First-principles data

Ge-substituted ZrO2 with the tetragonal P42/nmc structure and an Ge cation fraction of 6.25%, polar-phase (111) in-plane lattice, ε_∥ = 0%, this phase in its lowest-energy epitaxial orientation, single quasirandom Zr30Ge2O64 supercell
functional: r2SCAN
remark: not checked against measurements
mean optical dielectric constant: 5.00

Eu-substituted polar orthorhombic HfO2 with Eu on 12.5% of cation sites and 3.12% of the O sites vacant to compensate it, stress-free, Hf28Eu4O62 SQS supercell, one configuration
functional: r2SCAN
remark: not checked against measurements
mean optical dielectric constant: 4.60

tetragonal (P42/nmc) ZrO2 with Al on 6.25% of the cation sites and compensating vacancies on 1.56% of the O sites, stress-free, one quasi-random Zr30Al2O63 cell
functional: LDA
remark: not checked against measurements
mean optical dielectric constant: 5.45

HfO2 in the monoclinic P21/c phase with Si on 12.5% of cation sites, the dopants occupying adjacent cation planes in turn, planes perpendicular to the polar-phase b axis, no applied stress or strain, modeled with a Hf28Si4O64 cell
functional: HSE06
remark: not checked against measurements; the monoclinic phase is strongly distorted
mean optical dielectric constant: 4.16

tetragonal (P42/nmc) ZrO2 with Mg on 3.12% of the cation sites and compensating vacancies on 1.56% of the O sites, clamped to the polar phase's (111) plane at +3% biaxial strain, in its own lowest orientation, one quasi-random Zr31MgO63 cell
functional: PBEsol
remark: not checked against measurements; the tetragonal cell is distorted, and is tetragonal only on average
mean optical dielectric constant: 5.39

ZrO2 (polar orthorhombic, No. 29) doped with Sc and Ta on 6.25% and 6.25% of the cation sites respectively, stress-free, Zr28Sc2Ta2O64 SQS supercell, one configuration
functional: r2SCAN+rVV10
remark: not checked against measurements
mean optical dielectric constant: 5.08

yttrium–silicon co-doped tetragonal HfO2 (P42/nmc), on 6.25% and 3.12% of cation sites respectively, with 1.56% of O sites vacant as compensation, stress-free, Hf29Y2SiO63 SQS supercell, one configuration
functional: PBEsol
remark: not checked against measurements
mean optical dielectric constant: 5.06

tetragonal P42/nmc HfO2 with Ba substituting 3.12% of the cation sites and charge-compensating vacancies on 1.56% of the O sites, polar-phase (111) in-plane lattice, ε_∥ = +1%, this phase in its lowest-energy epitaxial orientation, single quasirandom Hf31BaO63 supercell
functional: PBEsol
remark: not checked against measurements; the tetragonal cell is distorted, and is tetragonal only on average
mean optical dielectric constant: 5.15

Dy-substituted polar orthorhombic Hf0.5Zr0.5O2 with Dy on 12.5% of cation sites and 3.12% of the O sites vacant to compensate it, stress-free, Hf14Zr14Dy4O62 SQS supercell, one configuration
functional: LDA
remark: not checked against measurements
mean optical dielectric constant: 5.17

undoped tetragonal HfO2 (P42/nmc) with charge-uncompensated vacancies on 3.12% of O sites, sharing the in-plane lattice of the polar phase's (111) film at 0% biaxial strain, in the orientation where its own energy is lowest, Hf32O62 computational cell
functional: LDA
remark: not checked against measurements
mean optical dielectric constant: 5.67

Fe-substituted polar orthorhombic HfO2 with Fe on 18.8% of cation sites and 4.69% of the O sites vacant to compensate it, stress-free, Hf26Fe6O61 SQS supercell, one configuration
functional: HSE06
remark: not checked against measurements
mean optical dielectric constant: 4.52

aluminum and molybdenum co-doped ZrO2, monoclinic P21/c polymorph, 12.5% and 6.25% of cation sites respectively, stress-free, Zr26Al4Mo2O64 SQS supercell, one configuration
functional: r2SCAN+rVV10
remark: not checked against measurements; the monoclinic phase is strongly distorted
mean optical dielectric constant: 4.88

Eu-substituted polar orthorhombic HfO2 with Eu on 6.25% of cation sites and 1.56% of the O sites vacant to compensate it, stress-free, Hf30Eu2O63 SQS supercell, one configuration
functional: PBEsol
remark: not checked against measurements
mean optical dielectric constant: 5.09

tetragonal P42/nmc ZrO2 with Lu substituting 6.25% of the cation sites and charge-compensating vacancies on 1.56% of the O sites, polar-phase (001) in-plane lattice, ε_∥ = 0%, this phase in its lowest-energy epitaxial orientation, single quasirandom Zr30Lu2O63 supercell
functional: r2SCAN
remark: not checked against measurements
mean optical dielectric constant: 4.98

monoclinic (P21/c) Hf0.5Zr0.5O2 with Co on 3.12% of the cation sites and compensating vacancies on 1.56% of the O sites, stress-free, one quasi-random Zr16Hf15CoO63 cell
functional: r2SCAN+rVV10
remark: not checked against measurements
mean optical dielectric constant: 4.72

ferroelectric orthorhombic phase of HfO2 with 50% Zr on cation sites, the dopants filling neighbouring cation layers perpendicular to [100] one after another, no applied stress or strain, modeled with a Hf16Zr16O64 cell
functional: r2SCAN
remark: not checked against measurements
mean optical dielectric constant: 4.88

Yb-substituted polar orthorhombic ZrO2 with Yb on 6.25% of cation sites and 1.56% of the O sites vacant to compensate it, stress-free, Zr30Yb2O63 SQS supercell, one configuration
functional: HSE06
remark: not checked against measurements
mean optical dielectric constant: 4.61

monoclinic (P21/c) HfO2 with La on 3.12% of the cation sites, Al on 3.12% of the cation sites and compensating vacancies on 1.56% of the O sites, stress-free, one quasi-random Hf30LaAlO63 cell
functional: r2SCAN
remark: not checked against measurements
mean optical dielectric constant: 4.50

tetragonal (P42/nmc) HfO2 with Si on 3.12% of the cation sites and Sn on 3.12% of the cation sites, stress-free, one quasi-random Hf30SiSnO64 cell
functional: HSE06
remark: not checked against measurements; the tetragonal cell is distorted, and is tetragonal only on average
mean optical dielectric constant: 4.37

t-phase Hf0.5Zr0.5O2 (space group P42/nmc) with 12.5 cation% Lu and 12.5 cation% Nb, stress-free, Hf12Zr12Lu4Nb4O64 SQS supercell, one configuration
functional: LDA
remark: not checked against measurements
mean optical dielectric constant: 5.47

ZrO2 (polar orthorhombic, No. 29) doped with Sc and Ta on 12.5% and 12.5% of the cation sites respectively, stress-free, Zr24Sc4Ta4O64 SQS supercell, one configuration
functional: r2SCAN
remark: not checked against measurements
mean optical dielectric constant: 5.08

vacancy-compensated Al-doped Pca2₁ ZrO2 (Al on 6.25% of cation sites, vacancies on 1.56% of O sites) with the dopants filling adjacent cation planes normal to b in turn, no applied stress or strain, modeled with a Zr30Al2O63 cell
functional: LDA
remark: not checked against measurements
mean optical dielectric constant: 5.34

ZrO2:(Sc,F) in the polar Pca2₁ phase, 12.5% cation-site Sc and 6.25% anion-site F, stress-free, Zr28Sc4O60F4 SQS supercell, one configuration
functional: r2SCAN+rVV10
remark: not checked against measurements
mean optical dielectric constant: 4.87

t-phase HfO2 (space group P42/nmc) with 6.25 cation% In and 6.25 cation% Ta, stress-free, Hf28In2Ta2O64 SQS supercell, one configuration
functional: PBEsol
remark: not checked against measurements; the tetragonal cell is distorted, and is tetragonal only on average
mean optical dielectric constant: 5.20